[LAK ΔSCF on r2SCAN geometries] sandwich of non-crystalline Al2O3 between molybdenum (110) slabs enriched in oxygen by 6.2 atoms per nm², Al atom (bonded to 5 O at 1.77 to 1.97 Å; 5.0 Å into the amorphous Al2O3 from the electrode's outer plane) in a stack (remark: atoms' shifts narrowly missed their lab check; one small model of the interface; the stack has a lower, rebuilt form; the oxide's binding energies are probably too high): core-level Al 2p binding energy (from the Fermi level, calibrated to one measured line) = 75.85 eV
[PBEsol ΔSCF on HSE06 geometries] amorphous Al2O3 on bixbyite In2O3(001), mean line of the regular Al atoms inside the amorphous Al2O3 in a stack (remark: one small model of the interface): core-level Al 2p binding energy (from the valence band maximum of bixbyite In2O3, calibrated to one measured line) = 72.75 eV
[HSE06 ΔSCF] amorphous Al2O3/amorphous InGaZn4O7 heterostructure, mean line of the regular Al atoms inside the amorphous Al2O3 in a stack (remark: one small model of the interface): core-level Al 2p binding energy (from the valence band maximum of amorphous InGaZn4O7, calibrated to one measured line) = 72.05 eV
[PBEsol ΔSCF on HSE06 geometries] pseudomorphic AlAs/GaAs(001), mean line of the regular Al atoms inside the AlAs in a stack (remark: one small model of the interface): core-level Al 2p binding energy (from the valence band maximum of GaAs, calibrated to one measured line) = 73.80 eV